crystal, symmetry, case, theory, remark, result
delta-Y₂S₃, -, conduction-band electrons, HSE06 + spin-orbit coupling, -, Seebeck coefficient at 300 K (doping 1e+18 per cm³) -455 μV/K; Seebeck coefficient at 300 K (doping 1e+19 per cm³) -260 μV/K; Seebeck coefficient at 300 K (doping 1e+20 per cm³) -92 μV/K; Seebeck coefficient at 300 K (doping 1e+21 per cm³) -20 μV/K
Ba₃SiS₅, I4/mcm, hole carriers, HSE06 + spin-orbit coupling, -, Seebeck coefficient at 300 K (doping 1e+18 per cm³) 464 μV/K; Seebeck coefficient at 300 K (doping 1e+19 per cm³) 272 μV/K; Seebeck coefficient at 300 K (doping 1e+20 per cm³) 131 μV/K; Seebeck coefficient at 300 K (doping 1e+21 per cm³) 49 μV/K
BaAgVS₄, P2₁/m, conduction-band electrons, r2SCAN + spin-orbit coupling, "The undoped crystal's own electrons and holes change the coefficient by 10 μV/K or more up to 10¹⁸ per cm³ at 900 K, and the second set's often at heavier doping and lower temperature too. Those values hang on the gap, and on giving electrons and holes the same relaxation time. r2SCAN usually makes a gap too narrow. HSE06 gives these bands a gap of 1.83 eV", Seebeck coefficient at 300 K (doping 1e+18 per cm³) -570 μV/K; Seebeck coefficient at 300 K (doping 1e+19 per cm³) -373 μV/K; Seebeck coefficient at 300 K (doping 1e+20 per cm³) -190 μV/K; Seebeck coefficient at 300 K (doping 1e+21 per cm³) -77 μV/K
ordered Ba₀.₅Sr₀.₂₅Ca₀.₂₅Se, P2/m, conduction-band electrons, HSE06 + spin-orbit coupling, -, Seebeck coefficient at 300 K (doping 1e+18 per cm³) -475 μV/K; Seebeck coefficient at 300 K (doping 1e+19 per cm³) -284 μV/K; Seebeck coefficient at 300 K (doping 1e+20 per cm³) -121 μV/K; Seebeck coefficient at 300 K (doping 1e+21 per cm³) -31 μV/K
Ag₂SnTe₂Se, Cmc2₁, conduction-band electrons, HSE06 + spin-orbit coupling, -, Seebeck coefficient at 300 K (doping 1e+18 per cm³) -184 μV/K; Seebeck coefficient at 300 K (doping 1e+19 per cm³) -61 μV/K; Seebeck coefficient at 300 K (doping 1e+20 per cm³) -41 μV/K
CuAlTeSe, Cc, conduction-band electrons, r2SCAN + spin-orbit coupling, -, Seebeck coefficient at 300 K (doping 1e+18 per cm³) -249 μV/K; Seebeck coefficient at 300 K (doping 1e+19 per cm³) -91 μV/K; Seebeck coefficient at 300 K (doping 1e+20 per cm³) -53 μV/K
BaCu2SnS4, C2, holes, HSE06 + spin-orbit coupling, -, Seebeck coefficient at 300 K (doping 1e+18 per cm³) 665 μV/K; Seebeck coefficient at 300 K (doping 1e+19 per cm³) 467 μV/K; Seebeck coefficient at 300 K (doping 1e+20 per cm³) 274 μV/K; Seebeck coefficient at 300 K (doping 1e+21 per cm³) 101 μV/K
BaHgSn, P63/mmc, electrons, HSE06 + spin-orbit coupling, -, Seebeck coefficient at 300 K (doping 1e+18 per cm³) 7 μV/K; Seebeck coefficient at 300 K (doping 1e+19 per cm³) 4 μV/K; Seebeck coefficient at 300 K (doping 1e+20 per cm³) -37 μV/K; Seebeck coefficient at 300 K (doping 1e+21 per cm³) -42 μV/K
Th₂B₂C₃, Pnnm, conduction-band electrons, HSE06 + spin-orbit coupling, -, Seebeck coefficient at 300 K (doping 1e+18 per cm³) -13 μV/K; Seebeck coefficient at 300 K (doping 1e+19 per cm³) -12 μV/K; Seebeck coefficient at 300 K (doping 1e+20 per cm³) -12 μV/K; Seebeck coefficient at 300 K (doping 1e+21 per cm³) -11 μV/K
Sr₂CaV₂O₈, R3̄m, conduction-band electrons, r2SCAN + spin-orbit coupling, -, Seebeck coefficient at 300 K (doping 1e+18 per cm³) -691 μV/K; Seebeck coefficient at 300 K (doping 1e+19 per cm³) -493 μV/K; Seebeck coefficient at 300 K (doping 1e+20 per cm³) -297 μV/K; Seebeck coefficient at 300 K (doping 1e+21 per cm³) -118 μV/K
ordered Ba₀.₅Sr₀.₅AgSF, P4mm, hole carriers, r2SCAN + spin-orbit coupling, -, Seebeck coefficient at 300 K (doping 1e+18 per cm³) 639 μV/K; Seebeck coefficient at 300 K (doping 1e+19 per cm³) 441 μV/K; Seebeck coefficient at 300 K (doping 1e+20 per cm³) 244 μV/K; Seebeck coefficient at 300 K (doping 1e+21 per cm³) 66 μV/K
Sc₂(SO₄)₃, R3̄c, conduction-band electrons, HSE06 + spin-orbit coupling, "The electrons are so heavy that they may hop rather than move in bands, which the calculation assumes", Seebeck coefficient at 300 K (doping 1e+18 per cm³) -728 μV/K; Seebeck coefficient at 300 K (doping 1e+19 per cm³) -529 μV/K; Seebeck coefficient at 300 K (doping 1e+20 per cm³) -331 μV/K; Seebeck coefficient at 300 K (doping 1e+21 per cm³) -139 μV/K